{"formula": "Ca2SnGeN4", "sg": "Pmn21", "xc": "HSE06 with spin-orbit coupling", "density-of-states mass of the n side's electrons [mₑ]": 0.26, "calculated excess of its least direct gap over that gap [eV]": 0.06}